Computed values

monoclinic ZrO₂, La–Si complex (La_{Zr}–Si_{Zr}), q = 0, S = 1/2, approximately C1 symmetry / HSE (remark: a lower, rearranged state exists) / net unpaired spin on all lanthanum atoms combined: 0.01 electrons / net unpaired spin on all oxygen atoms combined: 1.02 electrons / net unpaired spin on all silicon atoms combined: 0.00 electrons / net unpaired spin on all zirconium atoms combined: -0.02 electrons